Calculated properties

Task: estimate the PBEsol result for MnRbCs2O4 [Imm2].
Answer: B0 24 GPa

Q: What does PET-MAD-S 1.6 (machine-learned potential) give for the (010) AlNb5 surface [Cmmm] (6.8 Å thick film)?
A: The surface energy per unit area is 2.57 J/m^2.

Task: estimate the PBEsol result for Al2PAs [R-3m].
Answer: volume per atom 17.0 Å3/atom

Task: estimate the OFR2 result for the (001) surface of ScAlGe [I4/mmm] (13.7 Å film).
Answer: DOS within ~0.2 eV of EF 0.445 states/eV per atom